First-principles data

We ran a collision-limit estimate on CCSD(T)//PBE0-D3(BJ) on the gas-phase reaction Ru(Me-amd)2(CO)2 → Ru(Me-amd)(CO)2 + Me-amd (Me-amd: N,N'-dimethylacetamidinato) (remark: not checked against measurements; the program warned about an electronic state) and found that its log10 of an upper bound on the high-pressure rate constant in s⁻¹ (200 °C) is -13.8, its log10 of an upper bound on the high-pressure rate constant in s⁻¹ (300 °C) is -7.6 and its log10 of an upper bound on the high-pressure rate constant in s⁻¹ (400 °C) is -3.3.